crystal	symmetry	system	method	distance from Pt to its nearest atom (in the bulk) [Å]	Löwdin charge of Pt (in the bulk) [e]
Ru	#194	Pt replacing Ru at the 1/3⟨11-20⟩(0001) edge dislocation, b = 1/3⟨11-20⟩, line direction ⟨1-100⟩, slip plane (0001), one defect per 9.3 Å of dislocation line	DFT (PBEsol)	2.66	0.37